First-principles data

According to r²SCAN molecular dynamics, one impact of a neutral 14.3 eV Xe atom on adsorbate-free Pt(111) (incident angle 45° (0° = normal), undeflected path 1.40 Å from one Pt and 1.12 Å from a second, both in the top layer, sample at 0 K, depths referenced to the topmost host atom, negative outward) (remark: one trajectory, not a mean) has an increase in potential energy at t = 313.9 fs of 2.91 eV.
At the r²SCAN molecular dynamics level, the recoil ejection of SiF from the surface of Si(100)-(2×1) surface with all dimers doubly occupied by F (one per dimer atom) (1.18 nm² cell, 0 K, one simulation of a 8.553 eV kick along the outward normal to the whole SiF unit, which is anchored by 3 Si-Si bonds and whose Si sits 1.51 Å below the top atom) shows an increase in potential energy at t = 101.93 fs of 6.48 eV and an increase in potential energy at t = 124.7 fs of 6.68 eV.
At the r²SCAN molecular dynamics level, one impact of a neutral 35 eV Ar atom on adsorbate-free Mo(110) (normally incident, aimed 0.87 Å from a top-layer Mo atom and 0.84 Å from one 2.1 Å deep, substrate temperature 0 K, depths relative to the highest substrate atom, negative above it) (remark: one trajectory, not a mean) shows an increase in potential energy at t = 137.7 fs of 16.78 eV and an increase in potential energy at t = 179.3 fs of 12.35 eV.
At the r²SCAN molecular dynamics level, one impact of a neutral 50 eV Ar atom on fluorinated monoclinic HfO2(-111) surface with 18.3 F atoms per nm² (incident along the normal, aimed at a point 0.1 Å from the middle of the widest gap between the top atoms, on a line that passes 1.73 Å from F 1.0 Å above the top and 1.85 Å from F 0.3 Å above the top, slab at 0 K, depths below the host's highest atom, negative above it) (remark: one trajectory, not a mean) shows an increase in potential energy at t = 25.2 fs of 27.25 eV, an increase in potential energy at t = 31.8 fs of 9.70 eV, an increase in potential energy at t = 38.7 fs of 13.56 eV, an increase in potential energy at t = 46.1 fs of 12.57 eV, an increase in potential energy at t = 61.5 fs of 18.98 eV and an increase in potential energy at t = 69.3 fs of 19.39 eV.